- reactant complex of the gas-phase silylation Cu(dmap)2 + SiH2Cl2 → Cu(SiHCl2)(dmap) + Hdmap, doublet; Hdmap: 1-dimethylamino-2-propanol, dmap: 1-dimethylamino-2-propoxide: ωB97X-D3(BJ) H-O internuclear distance for the bond formed in going from reactants to products 2.34 Å, Mayer bond order for the hydrogen–oxygen bond established in the course of the reaction 0.00